AsF4 (P1), at p = 3 GPa by GW (G0W0@r2SCAN) => computed Eg 8.07 eV
YNa2SbTe4 (P2/m), at the lattice parameters of Na2LaSbTe4 by DFT-HSE06 => computed Eg 1.32 eV
CuAlTe2 (R3m) by DFT-HSE06 (remark: doubtful) => computed Eg 0.27 eV; vs lab value: CuAlTe2 (I-42d): band gap = 2.06 eV
BeAuAs (P63mc) by DFT-HSE06 => computed Eg 0.00 eV